DFT results

We ran OFR2 on Ca2Pd3Sn2 (space group R3m) and found that its DOS near E_F (about ±0.2 eV) is 0.558 states/eV per atom.